amorphous gallium zinc oxide with an atomic Ga:Zn ratio of 1:1, Ga atom (bonded to 4 O; to 5 O without the defect; 2.12 Å from the defect) at an O vacancy (charge +2; the missing O was bonded to 1 Ga and 3 Zn; nearest metals Ga at 2.1 Å, Zn at 2.2 Å, Zn at 2.2 Å, Zn at 2.2 Å and Ga at 3.0 Å)
functional: DFT (r2SCAN)
remark: not checked against measurements; a learned potential made the glass; includes a lasting rearrangement of the glass; without the cell's charged background, about 0.2 eV higher per unit of positive charge; with the core hole its sign may differ
initial-state Ga 1s binding-energy shift (relative to its element's mean in the defect-free film): 0.33 eV
initial-state Ga 1s binding-energy shift (relative to the same atom without the defect): 0.24 eV

the aqueous cleavage of the Si-O bond of Si(OH)3-OSiH3 (a cluster model of SiO2) by F⁻, 4 further explicit waters, etchant at 1 mol/L, associative path
functional: LC-ωPBE-D3(BJ)/SMD//B3LYP-D4
remark: this method missed its lab check
Gibbs energy barrier at 25 °C (largest rise from the reactants or any minimum reached first): 65.7 kJ/mol
log10 of the Eyring rate per bond in s⁻¹ (25 °C, 1 mol/L of etchant): 1.3

a free-standing (111) film of 2 cation layers cut from non-polar orthorhombic (Pbcn) ZrO2, indexed on a 5.0 × 5.6 × 5.2 Å cell, bare
functional: r²SCAN+rVV10
remark: not checked against measurements; the Pbcn crystal isn't quite a minimum; it may have no barrier to the lower form; only metastable
effective coordination number in cation layer 1 (counted from the surface, mean of both faces): 4.8

layered hexagonal (held flat) GaN with Si on 6.25% of the cation sites and compensating vacancies on 2.08% of the cation sites, stress-free, one quasi-random Ga44Si3N48 cell
functional: r²SCAN+rVV10
remark: the same calculation in HSE06 missed its lab check
theoretical band gap (counting any defect levels): 1.77 eV

SiO2 on Si(001) (model 3), O atom (bonded to 2 Si at 1.61 to 1.62 Å with an angle of 139°; 3.8 Å from the defect's centre; 3.0 Å into the amorphous SiO2 from the interface) at a Si dangling bond (backed by three Si, a centre of the Pb family) with added Cl (charge 0; 0.2 Å into the Si from the interface) in a stack
functional: PBEsol ΔSCF on HSE06 geometries
remark: atoms' shifts narrowly missed their lab check; one small model of the interface
core-level O 1s binding-energy shift (relative to the same atom without the defect): -0.11 eV
initial-state part of the O 1s shift (relative to the same atom without the defect): -0.06 eV
final-state (screening) part of the O 1s shift (relative to the same atom without the defect): -0.05 eV

bare Mo(110), reaction Mo(CO)6 → Mo(CO)5* + CO* at a full inhibitor layer of butylamine (bound by BuNH2 → C4H10N* + ½ H2; 5.9 per nm²), 1.54 nm² cell, gas at 10 Pa
functional: transition-state theory on r²SCAN+rVV10
remark: not checked against measurements; from a constrained structure, not a true saddle; the inhibitors move aside, over an unknown barrier; the top may be a constrained point on the way into the layer; with estimated vibrations
Arrhenius activation energy of the reaction from the adsorbed state (250 °C): 2.91 eV
log10 of the prefactor of the reaction from the adsorbed state in s⁻¹ (250 °C): 9.4
log10 of the rate constant of the reaction from the adsorbed state in s⁻¹ (250 °C): -18.6
log10 of the reaction probability per collision (250 °C): -32.3

NiSi₂ [#225], randomly located nickel vacancy defects (V_Ni), 2.9 defects per 100 lattice sites, i.e. 9% of the Ni sublattice
functional: r²SCAN on PBEsol geometries
density of states at the Fermi level: 0.29 states/(eV atom)

bare W(110), reaction HexSH → C6H13S* + H* (by C-H scission; HexSH = hexanethiol), 1.13 nm² cell
functional: optB88-vdW//r²SCAN+rVV10
remark: not checked against measurements
reaction energy (from the separated reactants to the adsorbed products, with the surface annealed): -2.31 eV

Al [#225]
functional: PBEsol on rescaled r²SCAN geometries
remark: not checked against measurements
bulk ballistic conductance per area at 300 K (along [10-1]): 1.46 ×10¹⁵ S/m²

CuAu-ordered GaAlAs₂, Ruᵢ, atomically ordered alloy
functional: hybrid DFT (HSE06)
remark: a lower state may be missing; this method missed its lab check
highest stable charge: 2 e
lowest stable charge: 0.00 e

otherwise H-covered AlN(0001), reaction NH2* + H* → NH3(g) (recombinative desorption) at two neighbouring top atoms (Al-NH2 and Al-H), H on three top atoms in four, 1.00 nm² cell
functional: HSE06-D3(BJ)//r²SCAN+rVV10
remark: its k-points omit Γ, so the gap may be too wide; the surface rearranged as it relaxed
theoretical gap of the thin slab with its surface states (before the step): 5.00 eV
highest occupied level of the slab (before the step, relative to vacuum): -8.07 eV
lowest unoccupied level of the slab (before the step, relative to vacuum): -3.07 eV
theoretical gap of the thin slab with its surface states (at the transition state): 2.04 eV
theoretical gap of the thin slab with its surface states (after the step, with any gaseous product gone): 1.78 eV
highest occupied level of the slab (after the step, with any gaseous product gone, relative to vacuum): -5.73 eV

pair of neutral Li and Cr atoms in vacuum, unrestricted formalism, lowest electronic state obtained
functional: scalar-relativistic r²SCAN
expectation value of S² (2.2 Å apart): 8.92

Rh2Si [Pnma], (001) surface, outer planes as cut: Rh/Si/Rh/Rh at depths of 0.0/0.7/0.9/2.0 Å, axes: 5.5 × 3.9 × 7.4 Å
functional: r²SCAN+rVV10//rev-vdW-DF2
remark: not checked against measurements
work function: 4.71 eV

gaseous RuOBr3⁺, triplet, cation of: tribromooxoruthenium
functional: B2GP-PLYP-D3(BJ)//ωB97X-D3(BJ)
remark: the singlet is spin-contaminated, so the true gap is probably about twice this
electronic energy of the singlet relative to the triplet: 0.05 eV

adatom of F on the Se face of free-standing Janus 2H-MoSSe monolayer
functional: hybrid DFT (HSE06)
most stable charge with Fermi level in mid gap: -1 e
highest stable charge: 1 e
lowest stable charge: -1 e

Cu [#225], interstitial O paired with Ag substituting for Cu, separated by 3.01 Å, 3 host atoms adjacent to both, 6 Cu around O, 108-site supercell
functional: DFT (r2SCAN)
shortest O-Cu distance: 1.97 Å